Sc2Mn3Al [R-3m], neutral aluminum-site vacancy, 24-atom supercell by r2SCAN+rVV10 -> density of states within about 0.4 eV of the Fermi level 0.881 states/eV per atom
Ca3LaAl8 [R3m], neutral aluminum-site vacancy (site 4 of 4), 48-atom supercell by r2SCAN+SOC -> density of states within about 0.4 eV of the Fermi level 0.480 states/eV per atom
Pt2In3 [P-3m1] by vdW-DF3-opt1 -> density of states within about 0.4 eV of the Fermi level 0.251 states/eV per atom
Li2MnZrSe4 [P2/m], neutral Mn vacancy, 32-atom cell by DFT (PBEsol) (remark: not the ground state) -> density of states within about 0.4 eV of the Fermi level 0.233 states/eV per atom, spin polarisation near the Fermi level 61.28 %, net spin moment of the cell 12.88 μB, largest spin moment on one atom 3.907 μB
V4AlSe8 [F-43m], neutral interstitial selenium, 26-atom supercell by HSE06 hybrid DFT -> density of states within about 0.4 eV of the Fermi level 0.018 states/eV per atom, net spin moment of the cell 12 μB, largest spin moment on one atom 1.948 μB
IrCoNi2Al4 [I4mm] by DFT-LDA -> density of states within about 0.4 eV of the Fermi level 0.496 states/eV per atom
PtAu [P4/nmm] by HISS -> density of states within about 0.4 eV of the Fermi level 0.459 states/eV per atom
VPtGa [I4mm] by DFT (PBEsol) -> density of states within about 0.4 eV of the Fermi level 0.780 states/eV per atom